First-principles data

Formula	Symmetry	System	Functional	Energy difference ΔE with respect to the unstrained lattice [meV atom⁻¹]	Mean in-plane stress (negative in compression) [GPa]
ScCdInO4	R3m	+0.8% biaxial strain in the (0001) plane	SevenNet-l3i5+D3(BJ) (machine-learned potential)	1.365	1.929